r²SCAN gives tetragonal NaBVO4 (I-4) (remark: without LO-TO splitting) a highest zone-center phonon of 961 cm-1.

r²SCAN predicts that tetragonal MgBeSn2As4 (I-4) (remark: without LO-TO splitting) has a highest zone-center phonon of 479 cm-1.